Relaxed structures from a DFT study of W on Ge's site at the 30° Shockley partial in Ge (Fd-3m)

They can include metastable forms and reference structures, such as a clean host or a free molecule. Learned potentials proposed many of the starting structures, and made any amorphous part.

The defect in the dipole's cell (Ge575W, charge -2, net moment 0.3 μB), relaxed in r2SCAN:
576
Lattice="21.4749 -19.7064 0.976 20.3655 19.7064 -0.8394 0 0 16.0607" pbc="T T T"
Ge 12.511 9.423 -0.345
Ge 28.769 10.254 -0.277
Ge 17.222 6.149 -0.164
Ge 26.493 6.963 -0.19
Ge 26.47 9.412 -0.197
Ge 14.847 10.248 -0.223
Ge 14.849 12.717 -0.162
Ge 21.942 2.861 -0.055
Ge 17.279 3.69 -0.094
Ge 24.245 3.686 -0.083
Ge 24.187 6.141 -0.137
Ge 19.544 6.964 -0.135
Ge 19.52 9.423 -0.148
Ge 21.841 10.238 -0.144
Ge 21.847 12.697 -0.111
Ge 17.201 13.516 -0.125
Ge 24.164 13.515 -0.141
Ge 24.202 15.972 -0.071
Ge 17.289 15.974 -0.04
Ge 19.624 16.812 -0.025
Ge 19.745 -0.415 0.084
Ge 15.198 0.407 0.074
Ge 22.044 0.406 0.059
Ge 26.884 -2.867 0.248
Ge 12.934 -0.429 0.16
Ge 12.969 -2.899 0.291
Ge 31.58 -3.598 0.38
Ge 10.745 -6.301 0.464
Ge 31.645 -6.097 0.516
Ge 10.74 -3.895 0.463
Ge 8.408 -7.022 0.587
Ge 6.139 -2.895 0.705
Ge 33.939 -2.928 0.798
Ge 6.2 -0.41 0.88
Ge 3.944 0.426 0.98
Ge 41.291 -0.422 1.118
Ge 39.01 0.43 1.186
Ge 4.228 2.885 1.199
Ge 6.595 3.685 1.274
Ge 6.644 6.151 1.362
Ge 34.313 -0.505 1.456
Ge 34.569 3.752 1.518
Ge 34.585 6.193 1.551
Ge 8.991 6.939 1.573
Ge 11.335 10.276 1.625
Ge 32.27 2.967 1.726
Ge 13.71 6.14 1.743
Ge 29.958 7.01 1.675
Ge 29.942 9.448 1.698
Ge 9.599 -0.651 1.798
Ge 11.435 2.811 1.753
Ge 13.753 3.674 1.835
Ge 27.666 6.153 1.804
Ge 16.037 6.967 1.825
Ge 16.022 9.432 1.799
Ge 25.311 10.229 1.82
Ge 25.311 12.679 1.846
Ge 18.458 2.865 1.938
Ge 25.42 2.866 1.923
Ge 20.77 3.683 1.942
Ge 27.713 3.699 1.858
Ge 20.711 6.14 1.882
Ge 23.024 6.958 1.871
Ge 22.999 9.413 1.859
Ge 18.351 10.247 1.855
Ge 18.362 12.71 1.887
Ge 20.691 13.524 1.905
Ge 30.111 -0.396 2.016
Ge 25.554 0.409 2.011
Ge 20.745 15.985 1.985
Ge 23.069 16.809 1.961
Ge 16.286 -0.418 2.135
Ge 23.253 -0.417 2.054
Ge 11.748 0.386 2.141
Ge 18.586 0.41 2.09
Ge 18.768 -16.808 2.197
Ge 21.087 -15.981 2.173
Ge 21.138 -13.524 2.249
Ge 21.066 -3.69 2.203
Ge 16.419 -2.874 2.225
Ge 23.378 -2.872 2.204
Ge 16.523 -12.69 2.315
Ge 23.463 -12.707 2.261
Ge 16.523 -10.24 2.336
Ge 23.479 -10.246 2.29
Ge 18.833 -9.42 2.292
Ge 25.807 -9.433 2.336
Ge 18.81 -6.966 2.278
Ge 25.796 -6.969 2.312
Ge 21.123 -6.146 2.263
Ge 14.127 -3.711 2.295
Ge 28.08 -3.683 2.298
Ge 14.171 -6.165 2.35
Ge 28.124 -6.148 2.39
Ge 9.58 -3.008 2.437
Ge 30.398 -2.828 2.369
Ge 32.28 0.605 2.381
Ge 30.489 -10.283 2.498
Ge 11.895 -9.462 2.461
Ge 11.88 -7.022 2.483
Ge 32.862 -6.947 2.548
Ge 7.253 -6.217 2.614
Ge 7.276 -3.778 2.658
Ge 35.178 -6.021 2.787
W 35.17 -3.54 2.824
Ge 7.574 0.377 2.803
Ge 37.571 -2.884 2.921
Ge 2.827 -0.425 2.982
Ge 0.544 0.419 3.047
Ge 37.949 -0.448 3.202
Ge 7.799 2.827 3.263
Ge 35.674 0.357 3.361
Ge 35.703 2.856 3.471
Ge 10.175 6.083 3.617
Ge 33.431 7.008 3.575
Ge 10.169 3.587 3.687
Ge 31.104 3.876 3.69
Ge 31.095 6.283 3.691
Ge 12.509 6.949 3.721
Ge 12.512 9.435 3.663
Ge 28.787 10.236 3.737
Ge 26.505 6.968 3.821
Ge 26.476 9.419 3.816
Ge 14.847 10.265 3.791
Ge 14.861 12.745 3.803
Ge 14.949 2.857 3.886
Ge 28.873 2.887 3.863
Ge 17.271 3.683 3.924
Ge 24.254 3.684 3.929
Ge 17.215 6.144 3.85
Ge 24.199 6.14 3.875
Ge 19.538 6.961 3.88
Ge 19.519 9.422 3.863
Ge 21.84 10.24 3.869
Ge 21.854 12.7 3.897
Ge 17.203 13.54 3.897
Ge 24.174 13.517 3.871
Ge 24.224 15.976 3.937
Ge 28.913 0.417 3.99
Ge 21.951 2.863 3.957
Ge 17.26 16.007 3.963
Ge 19.601 16.816 4.014
Ge 19.795 -0.413 4.085
Ge 26.646 -0.415 4.069
Ge 15.072 0.404 4.123
Ge 22.094 0.408 4.06
Ge 22.215 -16.815 4.174
Ge 17.632 -15.983 4.236
Ge 24.554 -15.988 4.192
Ge 17.592 -3.695 4.231
Ge 24.559 -3.695 4.234
Ge 19.894 -2.868 4.199
Ge 12.765 -0.456 4.238
Ge 17.67 -13.527 4.301
Ge 24.617 -13.527 4.272
Ge 19.983 -12.701 4.268
Ge 26.956 -12.716 4.335
Ge 19.992 -10.243 4.296
Ge 22.311 -9.425 4.296
Ge 15.343 -6.973 4.344
Ge 22.291 -6.967 4.28
Ge 24.613 -6.153 4.305
Ge 17.648 -6.149 4.287
Ge 12.97 -2.902 4.313
Ge 26.874 -2.865 4.269
Ge 13.067 -10.267 4.436
Ge 26.984 -10.246 4.357
Ge 15.365 -9.422 4.353
Ge 29.335 -6.951 4.422
Ge 31.704 -3.619 4.424
Ge 29.321 -9.433 4.476
Ge 10.698 -6.173 4.488
Ge 31.671 -6.106 4.512
Ge 10.682 -3.71 4.494
Ge 8.405 -7.023 4.603
Ge 6.183 -2.924 4.71
Ge 6.398 -0.458 4.825
Ge 34.089 -2.822 4.895
Ge 4.097 0.408 4.944
Ge 32.318 0.653 4.948
Ge 41.234 -0.42 5.188
Ge 4.252 2.878 5.202
Ge 34.438 -0.411 5.35
Ge 38.955 0.439 5.268
Ge 6.612 3.68 5.27
Ge 6.657 6.15 5.367
Ge 34.59 3.774 5.493
Ge 32.287 3.002 5.612
Ge 34.592 6.21 5.558
Ge 9.002 6.944 5.583
Ge 11.346 10.281 5.645
Ge 29.955 7.011 5.739
Ge 29.942 9.449 5.74
Ge 11.403 2.795 5.783
Ge 13.699 6.129 5.761
Ge 27.661 6.157 5.826
Ge 16.03 6.961 5.839
Ge 16.02 9.429 5.809
Ge 25.31 10.225 5.835
Ge 30.27 -0.366 5.917
Ge 18.464 2.865 5.948
Ge 25.415 2.867 5.946
Ge 13.735 3.657 5.855
Ge 27.707 3.703 5.866
Ge 20.713 6.141 5.892
Ge 23.026 6.957 5.881
Ge 22.998 9.411 5.871
Ge 18.353 10.242 5.866
Ge 18.372 12.706 5.891
Ge 25.305 12.675 5.866
Ge 20.702 13.521 5.916
Ge 20.774 3.684 5.953
Ge 20.763 15.981 5.99
Ge 23.088 16.81 5.969
Ge 16.323 -0.42 6.099
Ge 23.227 -0.417 6.102
Ge 18.613 0.411 6.07
Ge 25.519 0.411 6.074
Ge 18.759 -16.8 6.233
Ge 21.081 -15.975 6.2
Ge 21.063 -3.69 6.22
Ge 16.423 -2.876 6.23
Ge 23.373 -2.872 6.221
Ge 21.136 -13.518 6.268
Ge 16.53 -12.681 6.321
Ge 23.46 -12.698 6.28
Ge 23.482 -10.237 6.307
Ge 18.836 -9.416 6.309
Ge 18.809 -6.963 6.298
Ge 25.807 -6.957 6.327
Ge 21.121 -6.146 6.281
Ge 14.133 -3.715 6.316
Ge 28.112 -3.659 6.307
Ge 11.575 0.361 6.264
Ge 16.525 -10.233 6.35
Ge 11.895 -9.465 6.448
Ge 25.812 -9.423 6.353
Ge 11.885 -7.028 6.446
Ge 14.176 -6.168 6.358
Ge 28.14 -6.131 6.398
Ge 30.453 -2.806 6.362
Ge 30.495 -10.276 6.513
Ge 32.843 -6.938 6.572
Ge 7.246 -6.223 6.635
Ge 9.548 -2.998 6.586
Ge 7.253 -3.786 6.706
Ge 35.188 -6.145 6.797
Ge 35.222 -3.671 6.921
Ge 2.903 -0.423 6.941
Ge 7.389 0.413 6.928
Ge 37.587 -2.876 6.975
Ge 0.619 0.419 7.019
Ge 9.528 -0.645 7.261
Ge 37.743 -0.407 7.252
Ge 7.762 2.848 7.296
Ge 35.449 0.484 7.409
Ge 35.661 2.941 7.503
Ge 10.166 6.087 7.636
Ge 33.433 7.012 7.59
Ge 10.15 3.593 7.71
Ge 31.156 3.707 7.701
Ge 31.138 6.167 7.705
Ge 12.504 6.944 7.738
Ge 12.513 9.428 7.682
Ge 26.494 6.963 7.839
Ge 26.47 9.412 7.832
Ge 14.853 10.243 7.81
Ge 28.771 10.252 7.752
Ge 14.875 12.714 7.83
Ge 29.076 0.444 7.942
Ge 14.964 2.856 7.897
Ge 28.87 2.892 7.87
Ge 17.279 3.689 7.934
Ge 24.245 3.687 7.945
Ge 17.222 6.148 7.862
Ge 24.187 6.141 7.892
Ge 19.544 6.963 7.893
Ge 19.521 9.423 7.877
Ge 21.842 10.237 7.885
Ge 21.85 12.696 7.916
Ge 17.216 13.524 7.904
Ge 24.166 13.514 7.889
Ge 21.942 2.862 7.974
Ge 17.28 15.986 7.982
Ge 24.206 15.971 7.959
Ge 19.622 16.81 8.015
Ge 19.745 -0.415 8.112
Ge 26.767 -0.41 8.053
Ge 15.199 0.407 8.104
Ge 22.043 0.406 8.087
Ge 22.234 -16.815 8.182
Ge 24.571 -15.988 8.197
Ge 17.582 -3.692 8.248
Ge 24.568 -3.687 8.244
Ge 19.884 -2.87 8.215
Ge 12.934 -0.429 8.19
Ge 17.618 -15.966 8.26
Ge 17.662 -13.512 8.319
Ge 24.626 -13.526 8.28
Ge 19.981 -12.697 8.286
Ge 26.966 -12.72 8.345
Ge 19.994 -10.24 8.312
Ge 22.314 -9.422 8.312
Ge 22.298 -6.963 8.294
Ge 17.636 -6.148 8.304
Ge 24.62 -6.147 8.317
Ge 12.969 -2.9 8.321
Ge 26.892 -2.863 8.276
Ge 26.989 -10.248 8.37
Ge 15.359 -9.428 8.37
Ge 15.331 -6.978 8.363
Ge 29.332 -6.942 8.439
Ge 13.049 -10.248 8.453
Ge 29.325 -9.428 8.492
Ge 10.746 -6.303 8.494
Ge 31.67 -6.085 8.541
Ge 10.741 -3.896 8.492
Ge 31.678 -3.587 8.471
Ge 8.409 -7.024 8.616
Ge 6.143 -2.896 8.736
Ge 34.048 -2.825 8.924
Ge 6.204 -0.411 8.912
Ge 3.948 0.428 9.012
Ge 41.293 -0.423 9.15
Ge 39.008 0.421 9.214
Ge 4.231 2.887 9.229
Ge 6.598 3.688 9.305
Ge 34.276 -0.383 9.415
Ge 6.647 6.155 9.393
Ge 34.562 3.779 9.55
Ge 34.581 6.214 9.585
Ge 8.996 6.944 9.604
Ge 29.956 7.013 9.709
Ge 29.941 9.451 9.731
Ge 11.347 10.274 9.662
Ge 9.601 -0.652 9.829
Ge 11.435 2.81 9.783
Ge 32.259 3 9.757
Ge 13.71 6.138 9.773
Ge 27.665 6.156 9.834
Ge 16.028 9.423 9.83
Ge 13.753 3.672 9.864
Ge 27.711 3.702 9.886
Ge 20.711 6.14 9.911
Ge 16.04 6.96 9.854
Ge 23.025 6.957 9.901
Ge 23 9.412 9.889
Ge 18.356 10.241 9.884
Ge 25.312 10.227 9.85
Ge 18.37 12.704 9.915
Ge 25.312 12.677 9.876
Ge 20.698 13.52 9.935
Ge 30.095 -0.39 10.041
Ge 25.55 0.412 10.039
Ge 18.458 2.865 9.967
Ge 25.417 2.868 9.953
Ge 20.771 3.683 9.971
Ge 20.752 15.979 10.014
Ge 23.076 16.807 9.992
Ge 23.25 -0.416 10.083
Ge 18.586 0.41 10.119
Ge 18.764 -16.813 10.233
Ge 21.085 -15.985 10.206
Ge 21.063 -3.689 10.23
Ge 23.373 -2.871 10.227
Ge 16.286 -0.418 10.165
Ge 11.75 0.385 10.171
Ge 21.137 -13.526 10.28
Ge 16.523 -12.683 10.346
Ge 23.463 -12.707 10.292
Ge 23.48 -10.246 10.321
Ge 18.834 -9.417 10.323
Ge 18.81 -6.963 10.308
Ge 25.798 -6.967 10.342
Ge 21.122 -6.145 10.292
Ge 14.127 -3.711 10.326
Ge 28.082 -3.679 10.328
Ge 16.419 -2.875 10.255
Ge 16.523 -10.235 10.368
Ge 25.808 -9.432 10.366
Ge 14.171 -6.165 10.381
Ge 28.126 -6.145 10.419
Ge 30.402 -2.819 10.401
Ge 32.246 0.643 10.399
Ge 30.493 -10.276 10.53
Ge 11.895 -9.462 10.493
Ge 11.88 -7.023 10.515
Ge 9.583 -3.009 10.467
Ge 32.843 -6.946 10.589
Ge 7.255 -6.219 10.644
Ge 7.279 -3.78 10.688
Ge 35.193 -6.162 10.808
Ge 7.577 0.376 10.834
Ge 35.242 -3.695 10.896
Ge 37.611 -2.896 10.982
Ge 2.83 -0.426 11.012
Ge 0.545 0.415 11.077
Ge 37.895 -0.438 11.217
Ge 35.638 0.394 11.344
Ge 7.799 2.826 11.293
Ge 35.696 2.881 11.498
Ge 10.174 6.081 11.647
Ge 33.428 7.011 11.614
Ge 10.169 3.585 11.717
Ge 31.1 3.883 11.731
Ge 31.091 6.29 11.729
Ge 12.513 9.425 11.702
Ge 12.509 6.941 11.752
Ge 26.476 9.418 11.847
Ge 14.853 10.238 11.826
Ge 28.787 10.237 11.769
Ge 14.949 2.855 11.916
Ge 28.867 2.893 11.892
Ge 17.216 6.14 11.882
Ge 24.198 6.141 11.906
Ge 19.539 6.959 11.91
Ge 26.505 6.967 11.853
Ge 19.521 9.419 11.895
Ge 21.842 10.237 11.9
Ge 14.872 12.708 11.855
Ge 21.856 12.696 11.931
Ge 17.211 13.519 11.93
Ge 24.176 13.515 11.902
Ge 28.901 0.423 12.018
Ge 21.95 2.864 11.988
Ge 17.272 3.68 11.954
Ge 24.254 3.685 11.96
Ge 17.263 15.981 12.019
Ge 24.229 15.974 11.967
Ge 19.603 16.807 12.038
Ge 19.794 -0.412 12.116
Ge 26.636 -0.413 12.099
Ge 22.093 0.409 12.091
Ge 22.216 -16.819 12.204
Ge 24.555 -15.989 12.223
Ge 19.894 -2.868 12.229
Ge 15.073 0.403 12.154
Ge 17.632 -15.982 12.267
Ge 17.668 -13.525 12.331
Ge 24.617 -13.528 12.302
Ge 19.983 -12.703 12.298
Ge 19.99 -10.244 12.326
Ge 22.309 -9.427 12.325
Ge 22.287 -6.969 12.309
Ge 24.608 -6.155 12.332
Ge 17.648 -6.148 12.318
Ge 17.592 -3.694 12.261
Ge 24.545 -3.697 12.257
Ge 12.97 -2.903 12.344
Ge 26.853 -2.864 12.286
Ge 12.766 -0.456 12.269
Ge 26.956 -12.716 12.366
Ge 26.984 -10.246 12.387
Ge 15.364 -9.421 12.386
Ge 15.343 -6.971 12.376
Ge 13.066 -10.265 12.472
Ge 29.323 -9.432 12.509
Ge 29.331 -6.948 12.454
Ge 10.698 -6.174 12.519
Ge 10.683 -3.711 12.526
Ge 31.68 -3.603 12.472
Ge 8.405 -7.023 12.635
Ge 31.67 -6.097 12.557
Ge 6.187 -2.925 12.739
Ge 34.069 -2.86 12.885
Ge 6.399 -0.459 12.855
Ge 4.098 0.407 12.974
Ge 32.312 0.627 12.966
Ge 41.226 -0.426 13.21
Ge 4.252 2.876 13.232
Ge 34.448 -0.437 13.326
Ge 38.939 0.411 13.291
Ge 6.612 3.677 13.3
Ge 6.655 6.148 13.397
Ge 34.588 3.759 13.533
Ge 32.289 2.981 13.639
Ge 34.592 6.2 13.594
Ge 9 6.94 13.614
Ge 11.342 10.274 13.68
Ge 11.403 2.793 13.814
Ge 13.699 6.125 13.794
Ge 29.954 7.014 13.777
Ge 16.023 9.419 13.848
Ge 29.941 9.451 13.774
Ge 30.251 -0.367 13.943
Ge 13.735 3.654 13.885
Ge 27.706 3.703 13.9
Ge 20.713 6.14 13.924
Ge 27.66 6.157 13.859
Ge 16.031 6.954 13.872
Ge 23.026 6.957 13.912
Ge 22.998 9.411 13.904
Ge 18.354 10.236 13.899
Ge 25.31 10.225 13.867
Ge 18.371 12.697 13.935
Ge 25.305 12.674 13.898
Ge 20.7 13.517 13.947
Ge 18.464 2.865 13.98
Ge 25.414 2.868 13.978
Ge 20.774 3.684 13.984
Ge 20.766 15.977 14.018
Ge 23.09 16.809 13.994
Ge 16.323 -0.42 14.13
Ge 23.225 -0.417 14.134
Ge 18.613 0.411 14.102
Ge 25.517 0.412 14.108
Ge 21.073 -15.987 14.228
Ge 18.749 -16.821 14.258
Ge 21.129 -13.528 14.298
Ge 23.455 -12.705 14.31
Ge 23.476 -10.244 14.336
Ge 18.834 -9.419 14.34
Ge 18.808 -6.965 14.328
Ge 21.12 -6.147 14.312
Ge 14.134 -3.714 14.347
Ge 21.061 -3.691 14.251
Ge 28.066 -3.67 14.322
Ge 16.424 -2.875 14.262
Ge 23.371 -2.873 14.251
Ge 11.575 0.36 14.295
Ge 16.528 -12.686 14.353
Ge 16.523 -10.236 14.381
Ge 25.806 -9.429 14.382
Ge 25.797 -6.964 14.354
Ge 14.176 -6.167 14.389
Ge 28.126 -6.139 14.428
Ge 30.381 -2.809 14.368
Ge 30.492 -10.281 14.545
Ge 11.895 -9.464 14.482
Ge 11.884 -7.027 14.479
Ge 32.833 -6.947 14.612
Ge 9.547 -2.998 14.617
Ge 7.245 -6.223 14.666
Ge 7.253 -3.786 14.737
Ge 35.185 -6.177 14.831
Ge 35.218 -3.708 14.892
Ge 37.583 -2.897 15.015
Ge 2.898 -0.424 14.968
Ge 0.612 0.416 15.046
Ge 7.388 0.412 14.958
Ge 9.527 -0.646 15.291
Ge 37.748 -0.429 15.286
Ge 7.761 2.846 15.327
Ge 35.438 0.396 15.457
Ge 35.65 2.878 15.531
Ge 33.434 7.005 15.624
Ge 10.149 3.591 15.74
Ge 31.163 3.69 15.734
Ge 10.165 6.084 15.667
Ge 31.141 6.155 15.735
Ge 12.502 6.941 15.768
Ge 14.964 2.856 15.928
Ge 28.872 2.889 15.903
Ge 29.08 0.442 15.983
Ge 26.77 -0.412 16.084
Ge 22.232 -16.818 16.211
Ge 24.568 -15.992 16.226
Ge 19.886 -2.87 16.248
Ge 17.603 -15.99 16.286
Ge 17.653 -13.531 16.349
Ge 24.622 -13.53 16.31
Ge 19.973 -12.708 16.316
Ge 19.989 -10.248 16.342
Ge 22.309 -9.427 16.342
Ge 22.294 -6.967 16.324
Ge 24.617 -6.15 16.348
Ge 17.637 -6.149 16.335
Ge 17.584 -3.693 16.279
Ge 24.562 -3.689 16.276
Ge 26.962 -12.726 16.375
Ge 26.982 -10.254 16.4
Ge 15.359 -9.43 16.401
Ge 15.331 -6.979 16.394
Ge 13.05 -10.253 16.485
Ge 29.317 -9.437 16.523
Ge 29.318 -6.954 16.467
